DFT results

- uncovered (110) face of molybdenum, surface Mo atom (bonded to 10 Mo, and to F and N of the adsorbate; 0.1 Å above the adsorbate-free surface's top heavy atom) beside reacted NF3 (split into N (on Mo) and 3 × F (on Mo)), coverage 0.89 per nm²: PBEsol ΔSCF on r2SCAN+rVV10 geometries (remark: its lab check passed, but had no case like this; other products may be lower) Fermi-referenced Mo 3d5/2 XPS binding energy calibrated to a single measured peak 227.98 eV, Mo 3d5/2 CLS relative to the substrate component 0.08 eV